Computed values

When MgCl2 on PtSe2, parallel, at the midpoint between AbC AbC and AbC BcA stacking (registry given bottom first, anions in caps, strained to a shared lattice constant a) is calculated with r2SCAN+rVV10 (remark: not checked against measurements), the interlayer sliding energy measured from the AbC AbC registry is 9.75 meV per unit cell, the vertical distance between the nearest atomic planes of adjacent layers is 3.325 Å and the out-of-plane potential difference (top minus bottom, in vacuum) is 145.3 mV.
We ran DFT-LDA on a bilayer of PtSSe (Se-Pt-S from the bottom) on HfS2 in AbC CaB stacking (sites lettered from the bottom, anions in capitals, strained to a common lattice) (remark: not checked against measurements) and found that its interlayer sliding energy measured from the AbC AbC registry is 80.70 meV per unit cell, its vertical distance between the nearest atomic planes of adjacent layers is 3.527 Å and its out-of-plane potential difference (top minus bottom, in vacuum) is -518.7 mV.
We ran r2SCAN+rVV10 on MgCl2 on SnS2, parallel, AbC CaB stacking (registry given bottom first, anions in caps, strained to a shared lattice constant a) (remark: not checked against measurements) and found that its interlayer sliding energy measured from the AbC AbC registry is 52.76 meV per unit cell, its vertical distance between the nearest atomic planes of adjacent layers is 3.738 Å and its out-of-plane potential difference (top minus bottom, in vacuum) is 33.5 mV.
When CdCl2 on SnSe2, parallel, at the midpoint between AbC AbC and AbC BcA stacking (registry given bottom first, anions in caps, strained to a shared lattice constant a) is calculated with HSE06-D3(BJ) on r2SCAN+rVV10 geometries (remark: not checked against measurements; sensitive to the layer spacing, which this method didn't relax), the interlayer sliding energy measured from the AbC AbC registry is 19.44 meV per unit cell.
We ran rev-vdW-DF2 on a parallel bilayer of CdBr2 in AbC CaB stacking (stacking listed bottom to top, anions in uppercase) (remark: not checked against measurements; sensitive to the choice of valence shells) and found that its interlayer sliding energy measured from the AbC AbC registry is 61.71 meV per unit cell and its vertical distance between the nearest atomic planes of adjacent layers is 3.819 Å.
When CdI2-type bilayer ZnCl2, parallel layers, stacking AbC BcA (stacking listed bottom to top, anions in uppercase) is calculated with HSE06-D3(BJ) on r2SCAN+rVV10 geometries (remark: not checked against measurements; sensitive to the layer spacing, which this method didn't relax), the interlayer sliding energy measured from the AbC AbC registry is 1.31 meV per unit cell.
We ran optB86b-vdW on MgCl2 on ZrS2, parallel, at the midpoint between AbC AbC and AbC BcA stacking (registry given bottom first, anions in caps, strained to a shared lattice constant a) (remark: not checked against measurements) and found that its interlayer sliding energy measured from the AbC AbC registry is 15.71 meV per unit cell, its vertical distance between the nearest atomic planes of adjacent layers is 3.165 Å and its out-of-plane potential difference (top minus bottom, in vacuum) is 95.6 mV.
We ran DFT-LDA on a bilayer of PtSSe (S-Pt-Se from the bottom) on PtSe2 in AbC BcA stacking (sites lettered from the bottom, anions in capitals, strained to a common lattice) (remark: not checked against measurements) and found that its interlayer sliding energy measured from the AbC AbC registry is 127.93 meV per unit cell, its vertical distance between the nearest atomic planes of adjacent layers is 2.891 Å, its out-of-plane potential difference (top minus bottom, in vacuum) is 464.9 mV, its interlayer shear phonon frequency with the layers treated as rigid is 11.0 cm⁻¹ and its rigid-layer compressional mode frequency is 29.6 cm⁻¹.